G0W0@r²SCAN (with r²SCAN's spin-orbit coupling added) predicts that HgBe2Se3 (space group Fdd2) has a minimum vertical band gap from one-shot GW with spin-orbit coupling of 2.79 eV and a calculated direct QP gap minus fundamental QP gap (G_0W_0, SOC included) of 0.00 eV.
r²SCAN+rVV10 predicts that CsCeZnTe3 (space group Cmcm) has a V/N of 37.6 Å³ per atom.
r²SCAN+rVV10 gives Ag2HgGeTe2S2 (space group C2) a calculated density of 6.34 g/cm^3, an E_compound − E_competing phases of 47 meV atom⁻¹ and an atomisation energy per atom of 2.96 eV/atom.
r²SCAN+rVV10 gives the (104) KCd2Sb2 surface (space group I4/mmm) a γ_surf of 0.35 J/m2.